Calculated properties

compound  space group  system  method  remark  result
wurtzite AlN  -  interstitial H atom adjacent to a Zn substitutional on Al, μ_tot(q = +1) = 1 μB, μ_tot(q = 0) = 0 μB  r²SCAN  one charge would lose its carrier to a band; such barriers missed their lab check, and real ones can be far lower  height of the crossing point above the initial-state minimum in the configuration coordinate diagram, hole capture at q = 0 0.19 eV
normal spinel MgAl2O4  -  vanadium substitutional on Al  HSE  this method missed its lab check on levels  zero-phonon line energy E_ZPL for capture of an electron by the defect with charge +1 4.45 eV; lattice reorganization energy λ (e⁻ capture, initial q = +1) 1.23 eV; mean energy of the phonons coupled to electron capture by a center of charge +1 91 meV; Huang–Rhys factor S (lower bound, electron capture, q = +1) 13.5; classical activation energy for non-radiative electron capture by a centre of charge +1 2.10 eV; PL peak position for radiative electron capture by the +1 charge state 3.22 eV
Si-Si cleavage reaction between F⁻(aq) and the SiF3-SiH2SiH3 cluster model of silicon  -  associative alternative to the lowest reaction path identified, at 1 M etchant with 3 more explicit waters  DLPNO-CCSD(T)/CBS//B3LYP-D4 plus ωB97M-V/SMD solvation  this method missed its lab check; rough, as a constrained structure stands in for a saddle  ΔG‡ at 25 °C (maximum rise in G from the reactants or any prior minimum) 90.5 kJ/mol
wurtzite GaN  P63mc  Mn substitutional on Ga adjacent to a B substitutional on Ga, charge -1, C1 symmetry, local vibrational mode: the 6th highest of 7, in a phonon gap  r²SCAN  -  fraction of the mode's kinetic energy localized on the defect's B atom 0.25; fraction of the mode's kinetic energy on one N atom 1.71 Å from the defect B atom 0.15; fraction of the mode's kinetic energy on one N atom 1.69 Å from the defect B atom 0.15; fraction of the mode's kinetic energy on one N atom 1.66 Å from the defect B atom 0.12; fraction of the mode's kinetic energy on one N atom 1.58 Å from the defect B atom 0.12; polar angle θ of the displacement relative to c (defect B) 34 °
bare Ru(0001) substrate  -  ordered monolayer of the alcohol C10H5F17O (R-OH → RO* + ½ H2, R = 1H,1H,2H,2H-perfluorodecyl), areal density 2.65 nm⁻², 1-molecule supercell  BEEF-vdW on rev-vdW-DF2 geometries  not checked against measurements  per-molecule reaction energy ΔEr (from the uncoated surface and gaseous reactant, ΔEr < 0 favorable) -1.35 eV; surface work function prior to functionalisation 5.24 eV
amorphous In-Ga-Zn oxide (In:Ga:Zn = 10:1:1)  -  O atom (bonded to 3 In and 1 Ga at 1.99 to 2.48 Å), defect-free, quenched sample 6  LAK on r2SCAN geometries  such values missed their lab check; a learned potential made the glass; the sign means little, as η is near 1  C_Q (e²qQ/h) of ¹⁷O 2.89 MHz
Mg on Ga's site with added H near the interface of Si3N4 on the polar faces of Al0.25Ga0.75N  -  within Al0.25Ga0.75N at 3.1 Å from interface 1, formed by Si3N4 and the metal-polar (0001) surface of Al0.25Ga0.75N  r²SCAN  one site in one model; its depth differs with its charge; not checked against measurements  ΔE(passivation) with H2 molecules as the source or sink of atoms, for εF at midgap in Al0.25Ga0.75N (negative values exothermic) -1.17 eV
gaseous [GaH3]2  -  name: gallium trihydride dimer  G0W0@ωB97X-D3(BJ)//ωB97X-D3(BJ)  -  ionisation energy of occupied level 1, counted from the highest, degenerate levels grouped 11.3 eV
free-standing 2H-WS2 monolayer containing Al_W beside V_S  -  -  rev-vdW-DF2  such values missed their lab check  transition level ε(-/2-) measured from the VBM 2.23 eV; transition level ε(-/2-) measured down from the CBM -0.36 eV; (-1/-2) transition level referenced to vacuum -3.70 eV
Cl-terminated Si(100)-(2×1) (one Cl per dimer atom)  -  one impact of a neutral 25 eV Kr atom, impinging along the normal, aimed 0.1 Å from the highest Si, with the line 0.75 Å from an Cl atom 1.9 Å over the top and 0.10 Å from an Si atom in the top level, surface at 0 K, at maximum projectile force  RPBE on r2SCAN geometries  not checked against measurements; one trajectory, not a mean  P.E. w.r.t. the resting slab and a non-interacting projectile 7.98 eV
wurtzite AlN co-doped with Ca (16.7% of cation sites) and Ti (16.7% of cation sites)  -  Al32Ca8Ti8N48 SQS (one configuration), (0001) film strained biaxially by +3%, homogeneous +P to -P or reverse switching through the layered hexagonal structure  LDA  not checked against measurements  barrier height for polarization switching 114.0 meV per formula unit; ΔE(reversed − initial), same dopant site occupancy -7.9 meV per formula unit; spontaneous polarization Ps (half the switched charge along c) 100.4 μC/cm²
α-cristobalite SiO2(101) with a single-silanol density of 4.9 nm⁻², plus 0.6 HCl/nm²  -  recoil ejection of SiCl from the surface, one run with SiCl recoiling as a unit at an initial 41.5 eV along the outward normal, bound to the surface by 3 Si–O bonds, its Si starting 3.51 Å below the uppermost atom, 1.63 nm² supercell at 0 K  r2SCAN molecular dynamics  -  PE gain (t = 39.09 fs) 17.84 eV; PE gain (t = 45.03 fs) 19.19 eV; PE gain (t = 52.24 fs) 20.60 eV; PE gain (t = 58.61 fs) 21.59 eV; PE gain (t = 66.24 fs) 22.57 eV; PE gain (t = 72.92 fs) 23.33 eV
antipolar orthorhombic (Pbca) HfO2 doped with 6.25 cat.% Gd, charge-compensated by oxygen vacancies on 1.56% of the O sites  -  epitaxially strained to the (001) plane of the polar phase at -1% biaxial strain, in its own lowest-energy orientation, single Hf30Gd2O63 SQS  r²SCAN  not checked against measurements  energy relative to the polar orthorhombic Pca2_1 film -17.1 meV per formula unit
additional Bi atom in porous low-k organosilicate (SiCOH) containing two CH3 groups for every three Si  -  q = -1, midgap Fermi level, mean over the most stable site in each supercell  PBEsol on r2SCAN geometries  not checked against measurements; the glass is a bond-switching model  heat of solution relative to bulk Bi 4.02 eV; solution energy (atomic Bi reference) 1.12 eV
single Cu adatom on the Al(111) surface alloy with 25 at.% Mg in the outermost layer  -  -  transition-state theory on PBEsol with r2SCAN+rVV10's prefactor  not checked against measurements; the added element's arrangement is assumed; the prefactor is assumed, and may be tenfold off  kex per path, adatom ↔ surface atom (T = 25 °C) 1.1e+07 s⁻¹; kex per path, adatom ↔ surface atom (T = 100 °C) 1.4e+08 s⁻¹; kex per path, adatom ↔ surface atom (T = 250 °C) 2.6e+09 s⁻¹; kex per path, adatom ↔ surface atom (T = 400 °C) 1.3e+10 s⁻¹
hydroxylated hexagonal La2O3(0001) with a surface OH concentration of 10.0 × 10¹⁴ cm⁻²  -  O atom (in C2H3O2; bonded to C, and to La of the surface; accepting an H bond from O) of the adsorbed product of the step OH* + AcOH → OAc* + H2O, surface coverage 0.83 nm⁻²  r2SCAN ΔSCF on r2SCAN+rVV10 geometries  its lab check passed, but had no case like this; one of several forms of this termination; the surface is metastable, as it has a lower form; the product may have lower forms; a little less sure, as it converged slowly  O 1s BE (vs. E_vac of the adsorbate-free surface, one-point calibration to experiment) 535.71 eV
adsorbate-free rutile-type GeO2(110)  -  ordered monolayer of the thiol C8H18S (R-SH → RS* + H*, R = octyl, H* on a surface anion), areal density 4.2 nm⁻², 3-molecule supercell  rev-vdW-DF2  not checked against measurements; sensitive to the slab's thickness; not every molecule is bonded to the surface; protons moved, so the layer isn't quite the equation's product  per-molecule reaction energy ΔEr (from the uncoated surface and gaseous reactant, ΔEr < 0 favorable) -1.72 eV; energy change per unit area on reaction of the gas with the uncoated surface (negative if energy is released) -7.2 eV/nm²
[Au(C2H4NO2)2]⁺ cation in water  -  square planar, singlet, ligand bound by 2 amine N and 2 carboxyl O; ligand, in any protonation state: glycinate  B3LYP-D4/C-PCM with no outer waters  -  max. harmonic vib. freq. 3508 1/cm
cubic Ni3Si  Pm-3m  vacancy-assisted Na migration, substitutional on the Ni site, paired with V_Ni  optB86b-vdW on r2SCAN geometries  not checked against measurements  impurity–vacancy binding energy (positive if attractive) 0.49 eV
reaction of adsorbed MoCl4 with adsorbed B to give adsorbed MoCl3 and adsorbed BCl on Mo(321) pre-covered with 16.2 B atoms per nm²  -  supercell area of 1.11 nm²  optB88-vdW//rev-vdW-DF2  the same calculation in rev-vdW-DF2 missed its lab check on clean surfaces' barriers; the search may have missed a lower arrangement of the layer; only an estimate, as no saddle converged  TS energy shift, covered minus clean surface, gas-referenced 1.74 eV
individual Al atom on the (100) surface of Pd  -  -  GGA-PBEsol  -  energy change on swapping places with a surface atom -0.139 eV
ferroelectric orthorhombic (Pca2_1) Hf0.5Zr0.5O2(001) sandwiched between short-circuited Si-terminated CoSi2(001) electrodes  -  8 cation planes thick, ordered alloy, fluorite-type CoSi2 strained to fit the film, abrupt single-domain model, polarization counted from cubic fluorite, with 1 O added for each outermost cation at its top interface  PBEsol on r2SCAN+rVV10 geometries  not checked against measurements; the electrode is strained by up to 5.1%; an electrode reconstructed; such voltages were far off in lab checks, mostly with the wrong sign  Vbi at D = 0 (top electron barrier minus bottom) -0.16 V
MgCl2(10-14)  -  reaction Mg(tfac)* + Cl* → Mg vacancy + MgCl(tfac)(g) (tfac = trifluoroacetylacetonate) at a top Mg atom (originally bonded to 5 Cl), 1.56 nm² cell  RPBE//r2SCAN+rVV10  not checked against measurements  energy cost of releasing the etch product from the surface into the gas phase 1.07 eV
Al4Sb3As  P-43m  Ge on Sb's site, an ordered alloy  DD-RSH-CAM  spin-orbit coupling matters here, and is left out; may be too deep; this method missed its lab check  transition level ε(0/-) measured from the VBM 0.29 eV; transition level ε(0/-) measured down from the CBM 1.18 eV
gas-phase ligand exchange Ni(Me-amd)2 + SiH2Cl2 → Ni(Me-amd)Cl + SiH2ClN(C(CH3)(NCH3))(CH3)  -  Me-amd: N,N'-dimethylacetamidinate  transition-state theory with Eckart tunneling on ωB97M-V//ωB97X-D3(BJ)  not checked against measurements; spin-contaminated; part of the path wasn't followed, so the barrier may be higher; needs a change of spin, so may be far slower; overstated, as the saddle lies below the reactants  log10 of the high-pressure-limit rate constant (cm³ molecule⁻¹ s⁻¹) for the singlet pathway at 100 °C -11.9; log10 of the high-pressure-limit rate constant (cm³ molecule⁻¹ s⁻¹) for the singlet pathway at 200 °C -12.6; log10 of the high-pressure-limit rate constant (cm³ molecule⁻¹ s⁻¹) for the singlet pathway at 300 °C -13.0; log10 of the high-pressure-limit rate constant (cm³ molecule⁻¹ s⁻¹) for the singlet pathway at 400 °C -13.3
sapphire (Al2O3)  -  Be substitutional on Al, spin-1 center in the +1 charge state, symmetry close to C1  PBEsol on HSE06 geometries  -  integrated spin density summed over all Al sites -0.02 electrons; integrated spin density summed over all Be sites 0.00 electrons; integrated spin density summed over all O sites 2.02 electrons
CCCHCC on the Al/Cu-terminated (101) facet of the θ phase of CuAl2  -  -  r2SCAN+rVV10//rev-vdW-DF2  the same calculation in rev-vdW-DF2 missed its lab check  formation energy referenced to gas-phase CH4 and H2 9.31 eV
free-standing (010) slab of antipolar orthorhombic (Pbca) HfO2 with 6 cation layers  -  orientation given for a 10.0 × 5.2 × 5.0 Å bulk cell, each surface with 2 NH in place of 2 O per 50 Å²  r2SCAN+rVV10  not checked against measurements  tensile surface stress along the 5.04 Å in-plane lattice vector (compression negative) -3.03 N/m; surface stress ⊥ 5.04 Å cell edge (+ tensile, − compressive) -4.99 N/m; magnitude of the surface stress fxy (x along the 5.04 Å cell edge) 0.15 N/m
amorphous ZrO2/amorphous Al2O3 heterostructure  -  Al atom (bonded to 3 O at 1.81 to 1.82 Å and 1 Zr at 2.89 Å; 1.6 Å from the defect's centre; 1.2 Å into the amorphous Al2O3 from the interface) at an O vacancy (charge 0; 0.5 Å into the amorphous Al2O3 from the interface) in a stack  HSE06 ΔSCF  atoms' shifts narrowly missed their lab check; one small model of the interface; the frozen core made Al's shifts 12% off in test molecules  Al 2p chemical shift from the average binding energy in the bulk-like region of the amorphous Al2O3 in the absence of the defect -1.50 eV
Zr atom occupying an Ta site in amorphous TaC  -  average over sites  r²SCAN  not checked against measurements; a learned potential made the glass; sites were chosen for an easy hop of the host's atom  Eb(solute–V_Ta), neighbouring pair, positive for attraction 0.32 eV; migration energy for exchange with a neighbouring Ta vacancy 0.99 eV; vacancy-hop activation energy relative to Ta self-diffusion (migration barrier difference minus binding energy) -0.75 eV
amorphous Ga-Zn oxide (Ga:Zn = 2:1)  -  O atom (bonded to 2 Ga and 1 Zn; 2.61 Å from the defect) at interstitial H (charge -1; as H on metal; nearest metals Ga at 1.6 Å, Zn at 2.1 Å, Ga at 2.3 Å, Ga at 2.9 Å and Ga at 3.1 Å)  r²SCAN  such values missed their lab check; a learned potential made the glass; usually not the lowest form at this charge; includes a lasting rearrangement of the glass  C_Q (e²qQ/h) of ¹⁷O 2.94 MHz; quadrupolar asymmetry parameter ηQ 0.66
ZnSe (F-43m) with Na on 6.25% of the Zn sites (1.4×10²¹ cm⁻³)  -  periodic array of neutral dopants, at the undoped r2SCAN lattice, no spin-orbit coupling  LAK on r2SCAN geometries  the same calculation in HSE06 missed its lab check  absorption-edge blueshift 0.470 eV; optical effective mass of holes m*_opt 0.886 m0; bare plasma energy 1.46 eV